ordered GaTe0.5Se0.5, neutral Ga vacancy defect (VGa) (site 2 of 6) in a sheet, 36-site supercell, all Δμ = 0 relative to the elemental phases
functional: PET-MAD-S 1.6 (machine-learned potential)
formation energy: 1.59 eV

Ge7Si in P3m1, neutral Ge vacancy (site 4 of 7), 32-atom cell, Si-rich
functional: PET-MAD-S 1.6 (machine-learned potential)
formation energy: 2.60 eV

monoclinic ordered W0.75Mo0.25S1.25Se0.75 in Cm, neutral S vacancy defect (VS) (site 5 of 5), 24-site supercell, all Δμ = 0 relative to the elemental phases
functional: r2SCAN+rVV10
remark: doubtful: it includes the strain energy of another functional's geometry
formation energy: 3.47 eV

rhombohedral ordered Hg0.5Zn0.5Te in R3m, neutral Zn vacancy defect (VZn), biaxial ε∥ = +2.4% in (0001) ({111} in cubic indices), 28 atoms/cell, μi from the pure elements
functional: GGA-PBE
remark: doubtful: it includes the strain energy of another functional's geometry
formation energy: 1.87 eV

orthorhombic HfO5W in Pmma, neutral W vacancy defect (VW), 28-site supercell, all Δμ = 0 relative to the elemental phases
functional: GGA-PBE
formation energy: 16.22 eV

monoclinic GeN4SiSn in Pm, neutral antisite Sn on the Ge sublattice (SnGe) (site 1 of 2), 28-site supercell, all Δμ = 0 relative to the elemental phases
functional: r²SCAN
formation energy: 1.52 eV

rhombohedral Al2S3 (aluminum sulfide) in R-3c, neutral H interstitial (H_i), 40-atom host supercell, S-rich regime
functional: GGA-PBE
remark: doubtful: it includes the strain energy of another functional's geometry
formation energy: 2.26 eV

monoclinic ordered Ge0.4Si0.6 in Cm, neutral antisite Si on the Ge sublattice (SiGe) (next to 4 Ge), 30-atom host supercell, Si-rich regime
functional: GGA-PBEsol
formation energy: 0.03 eV

cubic niobium carbide, neutral Nb vacancy defect (VNb), 54-atom host supercell, C-rich regime
functional: r²SCAN
remark: doubtful
formation energy: 2.70 eV

monoclinic B2MgSi2 in P2_1/c, neutral Mg vacancy defect (VMg), 30-site supercell, all Δμ = 0 relative to the elemental phases
functional: MACE-MPA-0 (machine-learned potential)
formation energy: 1.80 eV

trigonal ordered InAs0.5Sb0.5 in P3m1, neutral antisite Sb on the In sublattice (SbIn) (next to 1 As and 3 Sb), 36-site supercell, all Δμ = 0 relative to the elemental phases
functional: DFT-LDA
remark: doubtful: it includes the strain energy of another functional's geometry
formation energy: 1.29 eV

tetragonal Ba2CaMoO6 in I4/m, neutral Mo vacancy defect (VMo), 40-site supercell, all Δμ = 0 relative to the elemental phases
functional: r²SCAN
remark: doubtful: it includes the strain energy of another functional's geometry
formation energy: 17.63 eV

triclinic As7Ga5In2 in P1, neutral antisite As on the Ga sublattice (AsGa) (site 3 of 5), 28-site supercell, all Δμ = 0 relative to the elemental phases
functional: PET-OMat-S (machine-learned potential)
formation energy: 1.70 eV

CoNiSi4 in Pmmn, neutral Co-on-Ni antisite, 24-atom cell, from the pure elements
functional: GGA-PBEsol
formation energy: -0.31 eV

monoclinic Co2NiSi6 in C2/m, neutral Co vacancy defect (VCo), 36-site supercell, all Δμ = 0 relative to the elemental phases
functional: r2SCAN+rVV10
remark: doubtful: it includes the strain energy of another functional's geometry
formation energy: 2.63 eV

Cu2GaAlS4 in I-4, neutral Al vacancy, 32-atom cell, from the pure elements
functional: MACE-MPA-0+D3(BJ) (machine-learned potential)
formation energy: 3.89 eV

rhombohedral CGa2S in R3m, neutral Ga vacancy defect (VGa) (3-fold site), 28-site supercell, all Δμ = 0 relative to the elemental phases
functional: MACE-MPA-0 (machine-learned potential)
formation energy: 3.19 eV

WSeTe, neutral Te vacancy in a sheet, 36-atom cell, from the pure elements
functional: GGA-PBEsol
formation energy: 2.14 eV

trigonal ordered GaTe0.75Se0.25 in P3m1, neutral antisite Se on the Ga sublattice (SeGa) (site 4 of 4), (0001) biaxial strain ε = +2.25%, 32-atom cell, relative to the pure elements
functional: MACE-MPA-0+D3(BJ) (machine-learned potential)
formation energy: 1.32 eV

argutite (germanium dioxide), neutral O vacancy defect (VO), 24-atom host supercell, Ge-rich regime
functional: GGA-PBE
remark: doubtful: it includes the strain energy of another functional's geometry
formation energy: 2.00 eV

monoclinic CdMg3O6Zn2 in Cm, neutral antisite Mg on the Zn sublattice (MgZn) (site 2 of 2), 36-site supercell, all Δμ = 0 relative to the elemental phases
functional: revTPSS
remark: doubtful: it includes the strain energy of another functional's geometry
formation energy: -2.58 eV

Ta3Ti2C5 in C2/m, neutral Ta vacancy (site 1 of 2), 30-atom cell, from the pure elements
functional: LAK
remark: doubtful: it includes the strain energy of another functional's geometry
formation energy: 5.10 eV

Hf3Zr2CN4 in Cm, neutral Zr vacancy (next to 6 N), 30-atom cell, from the pure elements
functional: GGA-PBEsol
formation energy: 3.06 eV

tetragonal CGeSi2 in P-4m2, neutral C vacancy defect (VC), -1% biaxial epitaxial strain on (001) (ordered-phase indexing), 32-atom simulation cell, elemental phases as reference
functional: GGA-PBEsol
remark: doubtful: it includes the strain energy of another functional's geometry
formation energy: 0.20 eV